Calculated properties

Crystal & Method & Main component V$_{zz}$ of the EFG tensor at Na [×10²¹ V/m²] & Quadrupole asymmetry parameter for sodium & Size of the Na NMR quadrupolar coupling C$_Q$ [MHz] & Highest-frequency Na NQR line [MHz] & Main component V$_{zz}$ of the EFG tensor at C [×10²¹ V/m²] & Quadrupole asymmetry parameter for carbon \\
\hline
sodium cyanide phase III & r2SCAN & 0.58 & 0.75 & 1.45 & 0.789 & -8.09 & 0.02 \\